- tetragonal Cu$_{2}$Si$_{2}$Y (I4/mmm, No. 139): DFT (PBEsol) volume 15.3 Å³ per atom
- tetragonal Sb$_{2}$TeY$_{3}$ (I4/mmm, No. 139): DFT (PBEsol) resistivity at 300 K of a square wire 8 nm wide, with spin-orbit coupling 38.0 μΩ cm
- monoclinic Br$_{3}$NdY (C2/m, No. 12): r²SCAN+rVV10 (remark: 4f levels left out) calculated band gap 0.70 eV
- rhombohedral ordered Mg$_{0.5}$Zn$_{0.5}$Te$_{0.5}$Se$_{0.5}$ (R3m, No. 160), (10-14) face: r²SCAN+rVV10 surface energy 0.68 J/m²
- rhombohedral ordered Hf$_{0.5}$Zr$_{0.5}$S (R-3m, No. 166): r²SCAN+rVV10 plasma frequency along a 8.52 eV, plasma frequency along b 8.52 eV, plasma frequency along c 8.42 eV, highest plasma frequency of any direction 8.52 eV
- Ca7Tl2AlO2 (Cmmm): vdW-DF-cx formation energy -1.27 eV per atom
- CdGaAlSe4 (I-4), (100) surface: r2SCAN meta-GGA ionization potential 6.15 eV
- tetragonal AgInSe$_{4}$Zn$_{2}$ (I-42m, No. 121), temperature: 300: Boltzmann equation in PBEsol mean lattice thermal conductivity at 300 K by the Boltzmann equation in PBEsol 3.02 W/(m K), lattice thermal conductivity in its worst direction at 300 K by the Boltzmann equation in PBEsol 2.92 W/(m K), ratio of the best direction's lattice thermal conductivity to the worst's at 300 K by the Boltzmann equation in PBEsol 1.05, mean width of the phonons, as a share of their frequency, at 300 K by the Boltzmann equation in PBEsol 2.62 %, share of the lattice thermal conductivity that is tunnelling between modes at 300 K by the Boltzmann equation in PBEsol 3.63 %
- tetragonal MnPd$_{6}$Ta (P4/mmm, No. 123): r2SCAN meta-GGA formation energy -0.48 eV per atom
- GdNiSi3 (Cmmm): Meep, on r²SCAN+rVV10 wire-grid extinction ratio at 193 nm 20.9 dB, wire-grid transmittance at 193 nm 33 %
- Co3GaGe2 (P6/mmm): r²SCAN, from the Fermi surface mean plasma frequency 3.19 eV
- monoclinic BeLi$_{2}$S$_{4}$Si (Pc, No. 7), (010) face: r2SCAN meta-GGA ionization potential 6.44 eV
- monoclinic AgAuS$_{2}$ (C2/m, No. 12): r2SCAN meta-GGA net magnetic moment 0.00 μB per atom
- orthorhombic F$_{4}$Li$_{2}$Mg (Pbam, No. 55): HSE06 hybrid DFT calculated least direct gap 10.19 eV
- orthorhombic AlGe$_{5}$NiY$_{2}$ (Amm2, No. 38): r2SCAN meta-GGA volume 19.2 Å³ per atom
- tetragonal Ag$_{2}$BGaS$_{4}$ (I-4, No. 82): r²SCAN+rVV10 lattice thermal conductivity along a at 300 K by the Boltzmann equation in r2SCAN 1.01 W/(m K), lattice thermal conductivity along b at 300 K by the Boltzmann equation in r2SCAN 1.01 W/(m K), lattice thermal conductivity along c at 300 K by the Boltzmann equation in r2SCAN 0.72 W/(m K), free path beyond which half of the heat is carried at 300 K by the Boltzmann equation in r2SCAN 5.2 nm, mean lattice thermal conductivity with one isotope of each element at 300 K by the Boltzmann equation in r2SCAN 0.92 W/(m K), share of the heat-carrying phonons' scattering that is by four-phonon collisions at 300 K by the Boltzmann equation in r2SCAN 26.6 %